the reaction CHCHC* + O* → CCHC* + OH* on Rh(111)
functional: harmonic transition-state theory on rev-vdW-DF2
remark: this method missed its lab check on barriers
log10 k_fwd (s⁻¹ per site, unit coverages) at 200 °C: -1.7
log10 k_fwd (s⁻¹ per site, unit coverages) at 300 °C: 0.9
log10 k_fwd (s⁻¹ per site, unit coverages) at 400 °C: 2.8
300 °C reverse rate constant per site at unit coverages, log10(k/s⁻¹): 4.9

Si(111), with one H on each top Si atom, then modified (added HCl: 1.7 per nm²), recoil ejection of Cl from the surface, kick along the outward normal to the Cl atom, which has 1 Cl-Si bond to the surface and lies 0.26 Å below the highest atom, 1.15 nm² cell at 0 K
functional: r2SCAN molecular dynamics
remark: this method missed its lab check on differences between elements' cohesive energies; from the kinematics of one elastic head-on hit from behind, so not a sputtering threshold
minimum He ion energy needed to transfer the threshold recoil energy: 13.1 eV
minimum Ne ion energy needed to transfer the threshold recoil energy: 5.18 eV
minimum Ar ion energy needed to transfer the threshold recoil energy: 4.81 eV
minimum Kr ion energy needed to transfer the threshold recoil energy: 5.73 eV
minimum Xe ion energy needed to transfer the threshold recoil energy: 7.15 eV
threshold electron energy for knock-on ejection: 72.3 keV

Al substituting for Ti in a stack of amorphous Ta2O5 sandwiched between TiN(001) electrodes, with 5.2 nm⁻² of excess O, electrode termination layer at interface 1, bonded to 5 N and 1 O atoms, sheet density 8.6×10¹³/cm²
functional: GGA-PBEsol
remark: one site in one model; only its sign was checked against measurements
shift of the metal/oxide barrier for electrons (positive toward higher effective work function): 0.08 eV

amorphous SiO2 between TaN(001) electrodes with 4.0 more O per nm², O atom (bonded to 2 Si at 1.59 to 1.61 Å with an angle of 144°; 4.7 Å into the amorphous SiO2 from the electrode's outer plane) in a stack
functional: LAK ΔSCF on r2SCAN geometries
remark: atoms' shifts narrowly missed their lab check; one small model of the interface; the shift's zero is unsure by a few tenths of an eV
EB − ⟨EB⟩ for O 1s (average taken in amorphous SiO2, 3–5.5 Å from the metal): -0.13 eV

2H-MoS2 (P63/mmc), La on Mo's site
functional: HSE06
remark: the carriers may be the host's own; not converged with the cell's size; not checked against measurements
ZPL position for electron capture by a center of charge 0: 1.14 eV
structural relaxation energy after a defect of charge 0 captures an electron: 0.02 eV
PL peak position for radiative electron capture by the 0 charge state: 1.12 eV
PL FWHM (300 K, electron capture, initial charge 0): 0.08 eV

adlayer of acac on Si-terminated PtSi(011) (axes b < a < c), 1.58 nm² cell, acac: acetylacetonate
functional: rev-vdW-DF2
remark: the surface itself rearranges; a forced packing, past saturation
WF at 5.1 per nm²: 3.98 eV
adsorbate Bader charge, averaged over the adlayer, at 5.1 adsorbates/nm²: -0.86 e

clean strained-Ge (001) surface (2×1, −3.0% in-plane strain), reaction SiH2Cl2(g) → SiH2Cl* + Cl* (dissociative adsorption; the two halves go to facing atoms of two dimer rows) at whichever two nearby dimer atoms give the lowest path (bare Ge and bare Ge), 2.41 nm² supercell
functional: r2SCAN+rVV10
remark: not checked against measurements
reactant adsorption energy (negative if bound): -0.47 eV
ΔE_rxn from the separated reactants to the product: -1.15 eV

free-standing 2H-WS2 monolayer with Bi at the S site
functional: dielectric-dependent range-separated hybrid r2SCAN
remark: such values missed their lab check
(+1/0) thermodynamic transition level above the valence band edge: 0.37 eV
(+1/0) thermodynamic transition level below the conduction band edge: 2.56 eV
(+1/0) transition level referenced to vacuum: -6.06 eV
(0/-1) thermodynamic transition level above the valence band edge: 1.39 eV
(0/-1) thermodynamic transition level below the conduction band edge: 1.54 eV
(0/-1) transition level referenced to vacuum: -5.04 eV

hexagonal Ru (P63/mmc), under uniaxial compression along [10-10], all other stress components relaxed
functional: GGA-PBEsol
remark: past the first instability in r2SCAN
true compressive stress at 11.5% compression: 68.8 GPa
true compressive stress at 12% compression: 69.2 GPa
true compressive stress at 12.5% compression: 66.7 GPa
true compressive stress at 12.8% compression: 66.4 GPa

cubic W (Im-3m), under [111] uniaxial tensile stress
functional: r²SCAN
true stress σ at a tensile strain of 15%: 33.7 GPa
true stress σ at a tensile strain of 17.5%: 37.0 GPa
true stress σ at a tensile strain of 20%: 39.7 GPa
true stress σ at a tensile strain of 22.5%: 41.8 GPa
true stress σ at a tensile strain of 25%: 42.9 GPa
true stress σ at a tensile strain of 27.5%: 42.2 GPa

the reaction SiHCl2* → SiHCl* + Cl* on Si-terminated CoSi2(111)
functional: harmonic transition-state theory on optB88-vdW//rev-vdW-DF2
remark: the same calculation in rev-vdW-DF2 missed its lab check on barriers
decadic logarithm of the forward rate coefficient in s⁻¹ at 200 °C: 10.0
decadic logarithm of the forward rate coefficient in s⁻¹ at 300 °C: 10.5
decadic logarithm of the forward rate coefficient in s⁻¹ at 400 °C: 10.8
300 °C reverse rate constant per site at unit coverages, log10(k/s⁻¹): 10.9

pristine Cu(111), reaction RuO4 → RuO4* (between the inhibitors) at a full inhibitor layer of 1,2,4-triazole (bound by triazole → C2H2N3* + ½ H2; 5.4 per nm²), 1.48 nm² supercell, gas pressure 10 Pa
functional: transition-state theory on optB88-vdW//r2SCAN+rVV10
remark: not checked against measurements; a structure isn't fully relaxed; from a constrained structure, not a true saddle; the inhibitors move aside, over an unknown barrier; the top may be a constrained point on the way into the layer; with estimated vibrations
common logarithm of the net per-site reaction rate in s⁻¹ at 150 °C, competition from other reactions ignored: 1.1
common logarithm of the net per-site reaction rate in s⁻¹ at 250 °C, competition from other reactions ignored: 0.3
common logarithm of the net per-site reaction rate in s⁻¹ at 350 °C, competition from other reactions ignored: -1.6

interstitial H near the interface of SiO2 with the ±c faces of 4H-SiC, 4.6 Å into the 4H-SiC from interface 1, the Si face, (0001), of 4H-SiC against SiO2, bonded to 1 C + 1 Si at charge +1, bonded to 3 Si at charge -1
functional: r²SCAN
remark: one site in one model; its depth differs with its charge; the same calculation in HSE06 missed its lab check
+1/-1 CTL referenced to the 4H-SiC VBM: 1.38 eV

β-Si3N4(0001) with 6.0 NH2 and 6.0 NH per nm², recoil ejection of NH2 from the surface, kick along the outward normal to the group NH2 as a whole, which has 1 N-Si bond to the surface and whose N lies 0.86 Å below the highest atom, 1.50 nm² cell at 0 K, one trajectory after a recoil of 5.573 eV
functional: r2SCAN molecular dynamics
force on the NH2 group directed back towards the surface at 6.61 fs: 3.86 eV/Å
force on the NH2 group directed back towards the surface at 14.99 fs: 3.29 eV/Å
force on the NH2 group directed back towards the surface at 26.63 fs: 2.10 eV/Å
force on the NH2 group directed back towards the surface at 44.63 fs: 0.43 eV/Å
force on the NH2 group directed back towards the surface at 67.13 fs: 0.29 eV/Å
force on the NH2 group directed back towards the surface at 95.63 fs: 0.10 eV/Å

hexagonal AlN (P63mc), slip by 1/3[1-100] on (0001), slip between the narrowly spaced planes (glide set), 3% out-of-plane compression, p–V-type work against that constant normal stress counted
functional: PBEsol on r2SCAN geometries
remark: not checked against measurements
unstable SFE with out-of-plane relaxation only: 2676 mJ/m²
γ-surface energy at the full slip vector, atoms relaxed only perpendicular to the slip plane: 298 mJ/m²

GaAs:Sn (F-43m, N_Sn = 6.9×10²⁰ cm⁻³, 3.12% of Ga sites), periodically repeated neutral dopants, lattice constants fixed at the undoped r2SCAN values, no SOC
functional: LAK on r2SCAN geometries
remark: not checked against measurements
rms electron–defect scattering matrix element of the dopant multiplied by supercell volume Ω, for q = 0.96 Å⁻¹ at 0.42 eV from the conduction band edge: 49 eV Å³

Pt5P2 (C2/c)
functional: rev-vdW-DF2
minimum Pt-Pt distance: 2.779 Å
minimum P-Pt distance: 2.320 Å

atomic O adsorbed on bare tetragonal W2N(001), of the β-Mo2N type, adsorbate density 0.68 nm^-2
functional: vdW-DF2
remark: the surface is metastable, as it has a lower form
shortest interfacial O-W bond, adsorbate O to substrate W: 1.74 Å

the gas-phase reaction YCl2(OtBu) → YCl2 + OtBu
functional: r2SCAN-D4//PBE0-D3(BJ)
remark: not checked against measurements
bond-breaking enthalpy at 298 K: 479.6 kJ/mol

gaseous AuBr2, name: gold dibromide
functional: B2GP-PLYP-D3(BJ)//ωB97X-D3(BJ)
remark: not checked against measurements
vertical ionization energy: 10.03 eV
electron affinity at the fixed neutral geometry: 4.19 eV
adiabatic electron affinity Eea: 4.27 eV
anion vertical detachment energy: 4.40 eV

α-Al2O3 (R-3c), S on the O site, charge 0, atom: O with 4 Al at 1.80 to 2.04 Å, 3.8 Å from the defect
functional: HSE06 ΔSCF on r2SCAN geometries
remark: such values missed their lab check
EB(O 1s) − EB(O 1s, perfect crystal): 0.34 eV

dissociation of adsorbed SiCl2F2 into SiClF2* and Cl* on Si-terminated NiSi2(111)
functional: r2SCAN+rVV10//rev-vdW-DF2
remark: not checked against measurements
ΔEr (each adsorbed species calculated separately): -0.95 eV

the gas-phase reaction Ni(CO)3 → Ni(CO)2 + CO
functional: a collision-limit estimate on ωB97M(2)//PBE0-D3(BJ)
remark: not checked against measurements
upper bound on log10(k∞/s⁻¹) at 200 °C: -0.4
upper bound on log10(k∞/s⁻¹) at 300 °C: 2.8
upper bound on log10(k∞/s⁻¹) at 400 °C: 5.0

single gas-phase pair of neutral Co and Cs atoms, lowest state found, referenced to the free atoms
functional: scalar-relativistic CCSD(T)
remark: not checked against measurements
interaction energy ΔE_int at 1.6 Å: 9.702 eV
interaction energy ΔE_int at 2.2 Å: 0.475 eV
interaction energy ΔE_int at 2.4 Å: -0.132 eV

first intermediate in the aqueous cleavage of the Si-Si bond of Si(OH)3-SiH3 (a cluster model of silicon) by OH⁻, 2 further explicit waters, etchant at 1 mol/L, associative path; at this point: adduct
functional: B3LYP-D4/C-PCM
Si(central)–Si(leaving) bond length: 2.367 Å

C2 adsorbed on the Si-terminated Mo5Si3(110) surface
functional: RPBE//rev-vdW-DF2
remark: the same calculation in rev-vdW-DF2 missed its lab check
E_form using CH4 gas and H2 gas as references: 4.80 eV

amorphous In2O3, O atom (neighbours In at 2.08 Å (which has 5 O), In at 2.14 Å (6 O), In at 2.18 Å (6 O), In at 2.41 Å (6 O)), defect-free, quenched sample 1, 1 eV broadening, energy scale calibrated to ZnO's measured peak
functional: r2SCAN with half a core hole
remark: such values missed their lab check; a learned potential made the glass
O K-edge absorption onset at a cross section of 0.25 Mb: 531.80 eV
spectral centroid Ec of the oxygen K-edge absorption in the range 528 to 548 eV: 537.79 eV
O K-edge NEXAFS peak position (1st of 2): 534.3 eV
photon energy of O K-edge absorption peak 2 of 2: 539.0 eV

Pca2_1 ZrO2 (011) slab in vacuum (8 cation layers), polar axis c, with 1 × (O²⁻ added on the positive face and O²⁻ taken off on the negative face) per 38 Å² cell
functional: PBEsol on r2SCAN+rVV10 geometries
remark: not checked against measurements; it may have no barrier to the lower form; only metastable
vacuum level of the positively polarized surface relative to the negatively polarized surface: 1.31 eV

cluster of 4 Mo atoms on α-cristobalite SiO2(101) terminated by 2.4 OSi(CH3)3 and 2.4 OH groups per square nanometer, putative global minimum, unreacted with the surface
functional: rev-vdW-DF2
remark: the same calculation in r2SCAN+rVV10 missed its lab check; an atom lies within the surface; may include a change of the surface itself; rests on an intact structure that is metastable against reacting with the surface; the program warned about an electronic state; a cluster reacted with the surface in this method; the flat form may be barely stable, or a saddle; the flat form isn't level
detachment energy of one atom to an isolated adatom: 4.41 eV

single gas-phase pair of neutral C and Re atoms, lowest state found, referenced to the free atoms
functional: scalar-relativistic Hartree-Fock
remark: not checked against measurements
interaction energy ΔE_int at 0.2 Å: 7127.4 eV
interaction energy ΔE_int at 0.25 Å: 4350.1 eV
interaction energy ΔE_int at 0.3 Å: 2840.4 eV
interaction energy ΔE_int at 0.35 Å: 1918.4 eV
interaction energy ΔE_int at 0.4 Å: 1327.6 eV
interaction energy ΔE_int at 0.45 Å: 943.3 eV

otherwise H-covered Si(110), reaction Si2H5* + H* → SiH2* + SiH4(g) (elimination from an adsorbed fragment; the group's SiH3 leaves with the other site's H, and its Si atom bonds to that site) at two bonded surface atoms (Ge-Si2H5 and Ge-H), 1.25 nm² cell
functional: r2SCAN+rVV10
remark: so low a frequency is only rough
lower limit for the imaginary reaction-coordinate frequency of the activated complex: 136 cm⁻¹

[Ga(C2O4)(H2O)4]+ in aqueous media, octahedral, singlet, ligand bound by 2 carboxyl O; ligand, in any protonation state: oxalate
functional: ωB97M-V/SMD//B3LYP-D4 with 12 explicit outer waters
total charge on the outer waters from IAO population analysis: 0.58 e